We ran PBEsol on CaPt3B (space group P4mm) and found that its B0 is 178 GPa.